{"formula": "amorphous In-Ga-Zn oxide (In:Ga:Zn = 2:3:1)", "case": "In atom (bonded to 6 O; 3.02 Å from the defect) at interstitial H (charge -1; as H on metal; nearest metals Ga at 1.6 Å, Zn at 1.7 Å, Ga at 2.5 Å, Ga at 3.0 Å and In at 3.0 Å)", "xc": "HSE06 on r2SCAN geometries", "remark": "such values missed their lab check, which had only other elements; a learned potential made the glass; usually not the lowest form at this charge; includes a lasting rearrangement of the glass", "quadrupole coupling constant C_Q of ¹¹⁵In [MHz]": -161}
{"formula": "reaction Mo((CH3)3CN)2(N(CH3)2)2* → Mo((CH3)3CN)2(CH3NCH2)(N(CH3)2)* + H* on Mo(110) precovered with 24.0 B per nm²", "case": "slab cell with a surface area of 1.75 nm²", "xc": "RPBE//rev-vdW-DF2", "remark": "the barrier may be too high, as the path starts above the reactants' lowest state; the search may have missed a lower arrangement of the layer; it binds differently on the clean surface; the clean surface's cell may differ in width", "TS energy shift, covered minus clean surface, gas-referenced [eV]": 0.55}
{"formula": "low-density a-InGaZnO₄ (ρ = 4.75 g/cm³)", "case": "In atom (neighbours O at 2.06, 2.08 and 2.14 Å; H at 1.71 Å; nearest metal Zn at 3.16 Å; 1.71 Å from the defect) at interstitial H (charge -1; as H on metal; nearest metals In at 1.7 Å, Zn at 2.8 Å, Ga at 3.6 Å and Ga at 3.8 Å)", "xc": "HSE06 on r2SCAN geometries", "remark": "such values missed their lab check, which had only other elements; a learned potential made the glass; usually not the lowest form at this charge", "quadrupole coupling constant C_Q of ¹¹⁵In [MHz]": -455, "ηQ": 0.40}
{"formula": "diamond cubic Si", "sg": "Fd3̄m", "case": "H–C complex (Hᵢ–C_Si), most stable configuration of each charge state", "xc": "DD-r2SCAN", "V_rel (q = -1, EF = VBM) [Å³]": -12.2, "relaxation volume of the defect with charge -1, electron chemical potential at the CBM [Å³]": -9.5, "dE_f/dε_∥ ((001) biaxial strain, tension positive, charge state -1, EF = E_VBM) [meV/%]": 95, "lowest slope of formation energy vs. tensile strain among defect orientations, uniaxial stress along [110], charge -1, Fermi level at the valence band maximum [meV/%]": -29, "max ∂E_form/∂ε for [110] uniaxial stress, tension positive, maximum taken over orientations, charge state q = -1, εF = VBM [meV/%]": 118}
{"formula": "CuAl2-type Cr₂B", "case": "r2SCAN-relaxed structure", "xc": "r2SCAN + Boltzmann transport with a constant mean free path", "remark": "this method missed its lab check; the lattice has imaginary phonons at 295 K in one or more functionals; a component's sign depends on the scattering that is assumed; so anisotropic that a polycrystal's value can lie far from the mean", "ordinary RH at 295 K (H ∥ a, low-field limit, negative if electron-like) [×10⁻¹⁰ m³/C]": -2.45, "weak-field ordinary Hall constant at 295 K for a c-axis field (positive if hole-like) [×10⁻¹⁰ m³/C]": 0.189, "direction-averaged initial slope dρ_H/dB of the ordinary Hall resistivity at 295 K (negative if electron-like) [×10⁻¹⁰ m³/C]": -1.57}
{"formula": "gas-phase reaction Si(nPr)Cl3 → SiHCl3 + propene", "xc": "CCSD(T)//PBE0-D3(BJ)", "remark": "not checked against measurements", "Δ‡H at 298 K (one step) [kJ/mol]": 326.3}
{"formula": "Ge(OEt)4 adsorbed on bare Cu(111)", "case": "coverage 0.67 × 10¹⁴ cm⁻², molecular state", "xc": "r2SCAN+rVV10", "remark": "at best metastable, as a reacted form is lower in r2SCAN+rVV10", "q_ads (Bader, net) [e]": -0.09, "adsorbate-induced work-function shift, Δφ [eV]": -0.88}
{"formula": "alpha-Ga₂O₃", "case": "substitutional N on the O site, charge state -1, free-carrier scattering neglected, directionally averaged", "xc": "HSE06 (partly with r2SCAN force constants) + T-matrix and Boltzmann transport", "remark": "the same calculation in r2SCAN missed its lab check on dopants that give free carriers; the defect's scattering is probably a little low", "phonon thermal conductivity at 300 K and a defect density of 1 × 10¹⁷ cm⁻³ [W/(m K)]": 14.7, "lattice thermal conductivity at 300 K for a defect concentration of 1 × 10¹⁸ cm⁻³ [W/(m K)]": 14.7, "lattice heat conductivity for 1 × 10¹⁹ defects per cubic centimeter at 300 K [W/(m K)]": 14.7, "κ_latt(300 K) at a defect concentration of 1×10²⁰ cm⁻³ [W/(m K)]": 14.4, "lattice thermal conductivity (LTC) with 1 × 10^21 defects/cm^3 at T = 300 K [W/(m K)]": 12.3}